Computed values

At the HSE06 on r2SCAN geometries level, an O atom (bonded to 1 In, 1 Ga and 1 Zn; 3.00 Å from the defect) at an O vacancy (charge +2; the missing O was bonded to 2 Ga and 2 Zn; nearest metals Zn at 1.8 Å, Zn at 2.5 Å, Ga at 2.5 Å, Ga at 2.6 Å and Zn at 3.5 Å) in underdense amorphous InGaZnO$_{4}$ of density 5.24 g/cm³ (remark: such values missed their lab check; a learned potential made the glass; includes a lasting rearrangement of the glass) shows a ¹⁷O quadrupole coupling constant (C_Q) of 3.33 MHz.